{"formula": "Cu₂Al₂SbPCl₂", "sg": "C2", "case": "under biaxial strain of -0.8% in the (100) plane", "xc": "PBE", "energy difference ΔE with respect to the unstrained lattice [meV per atom]": 0.897, "mean in-plane stress (negative in compression) [GPa]": -0.635}
{"formula": "HfOsSi (hafnium osmium silicide)", "sg": "P-62m", "case": "uniaxial strain ε = -1.2% along [11-20]", "xc": "PET-OMAD-S (machine-learned potential)", "energy difference ΔE with respect to the unstrained lattice [meV per atom]": 2.118, "applied uniaxial stress (σ > 0 for tension) [GPa]": -3.625}
{"formula": "Sc₂TiBiO₆ (scandium titanium bismuth oxide)", "sg": "R3", "case": "+2.4% equibiaxial strain in (11-20), other strain components zero", "xc": "MACE-MPA-0 (machine-learned potential)", "energy difference ΔE with respect to the unstrained lattice [meV per atom]": 12.87, "mean in-plane stress (negative in compression) [GPa]": 6.417}
{"formula": "GaAl₂B₃N₆", "sg": "Cm", "case": "uniaxial strain ε = -3% along [100]", "xc": "SevenNet-0+D3(BJ) (machine-learned potential)", "energy difference ΔE with respect to the unstrained lattice [meV per atom]": 9.115, "applied uniaxial stress (σ > 0 for tension) [GPa]": -12.01}